DFT results

With HSE06+rVV10 on r2SCAN+rVV10 geometries, we obtain for 1T-SnS2 monolayer, free-standing, with one top-side S point vacancy and one Mn atom (remark: the same calculation in r2SCAN+rVV10 missed its lab check; may not be converged) an E_TS (through-sheet penetration, free atom = 0) of -1.62 eV and an energy at the through-sheet saddle point with respect to an adatom on the defect-free sheet of 1.21 eV. Calculations on 1T-HfSe2 monolayer, free-standing, with one top-side Se point vacancy and one Sr atom with HSE06+rVV10 on r2SCAN+rVV10 geometries (remark: the same calculation in r2SCAN+rVV10 missed its lab check; may not be converged) yield an E_TS (through-sheet penetration, free atom = 0) of 0.06 eV and an energy at the through-sheet saddle point with respect to an adatom on the defect-free sheet of 3.24 eV.